When trigonal Ga1 In2 N3 (space group No. 156) is calculated with PET-OMAD-S (machine-learned potential), the lowest zone-centre optic mode frequency (negative when imaginary) is 68.77 cm^-1.